optB88-vdW//rev-vdW-DF2 gives CH3NCH adsorbed on Ni-terminated δ-Ni2Si(100) (axes b < a < c) (remark: the same calculation in rev-vdW-DF2 missed its lab check) a formation energy w.r.t. CH4(g) + NH3(g) + H2(g) of 1.83 eV.
rev-vdW-DF2 gives the SiH/Ru(10-11) adsorption system (remark: this method missed its lab check) an E_form using SiH4 gas and H2 gas as references of -2.40 eV.
HSE06 hybrid DFT gives W_Hf near the a-HfO2/a-InGa3Zn2O8 interface (0.6 Å into the amorphous HfO2 from interface 2, at a site bonded to 6 O, Fermi level at the VBM of amorphous InGa3Zn2O8, against bcc W and hcp Hf) (remark: one site in one model; a hybrid's energy for a metal is a doubtful reference; not checked against measurements) a formation energy (q = +2) of -0.54 eV, a formation energy (q = +1) of 2.22 eV and a formation energy (q = 0) of 5.72 eV.
HISS gives the nitrogen-on-oxygen substitutional defect in In2O3 (amorphous) (site mean, E_F set to the CBM, μ values = ½E(N2) and ½E(O2)) (remark: a learned potential made the glass; not checked against measurements, and a related check on crystals missed; a single hole may be bound too weakly) a defect formation energy, q = 0 of 4.81 eV.
r2SCAN meta-GGA gives O interstitial in amorphous In-Ga-Zn-O (In:Ga:Zn = 1:3:6) (site-averaged, Fermi level at the conduction band minimum (n-type limit), ½O2 reference) (remark: a learned potential made the glass; not checked against measurements, and a related check on crystals missed) a defect formation energy, q = 0 of 0.77 eV and a defect formation energy, q = -2 of -1.18 eV.
optB88-vdW//rev-vdW-DF2 predicts that SiHCl2 adsorbed on Si-terminated C49-TiSi2(021) (axes a < c < b) (remark: the same calculation in rev-vdW-DF2 missed its lab check) has a formation energy w.r.t. HCl(g) + SiH4(g) + H2(g) of -2.56 eV.
RPBE//rev-vdW-DF2 gives atomic Mo adsorbed on Mo(110) (remark: the same calculation in rev-vdW-DF2 missed its lab check) a formation energy with solid elemental Mo as reference of 0.99 eV.
HSE06 hybrid DFT predicts that O interstitial in an amorphous In-Zn mixed oxide (In:Zn = 1:1 by moles of metal) (site hosting a peroxide anion at net defect charge 0, cation–O distances 2.02 Å (Zn) and 2.24 Å (In) for one atom, 2.19 and 2.32 Å (both In) for the other, electron chemical potential at the CBM, ½O2 reference state) (remark: a learned potential made the glass; not checked against measurements, and a related check on crystals missed; a single hole may be bound too weakly; one site in one model; includes a lasting rearrangement of the glass) has a defect formation energy, q = -1 of 0.61 eV.